Si(110) with adsorbed H covering the rest of the surface, band of the Si-H stretch of SiH bonded to Ge and two Si (one mode per cell) at the reacting site after the step SiH2Cl2(g) → SiH2Cl* + Cl* (at two bonded surface atoms (bare Ge and bare Ge)), slab model with a cell area of 1.3 nm² / r²SCAN+rVV10 (remark: not checked against measurements; this method's intensities are noisy on Si and Ge, and weak ones by twofold or more; the product may have lower forms) / infrared intensity I⊥ (per cell, field perpendicular to the surface plane) 2.8 km/mol
hydroxylated α-cristobalite SiO2(101) (single silanols, 4.9 OH/nm²), band of the rock of CH3 bonded to N (mixed with the bend of CH bonded to two C and Hf; the 3rd highest in wavenumber of 3 such; 4 modes per cell) at the reacting site after the step O-H* + HfCp(NMe2)3 → O-Hf(C5H5)(NMe2)2* + HNMe2, slab model with a cell area of 1.6 nm² / GGA-PBEsol (remark: not checked against measurements; the product may have lower forms) / infrared intensity I⊥ (per cell, field perpendicular to the surface plane) 40 km/mol
β-Si3N4(0001) with 6.0 NH2 and 6.0 NH per nm², band of the symmetric C-H stretch of CH3 bonded to O (one mode per cell) at the reacting site after the step N-H* + Hf(MeCp)2Me(OMe) → N-Hf(MeCp)2(OMe)* + CH4, 1.5 nm² cell / GGA-PBEsol (remark: not checked against measurements; the product may have lower forms) / infrared intensity I⊥ (per cell, field perpendicular to the surface plane) 5.7 km/mol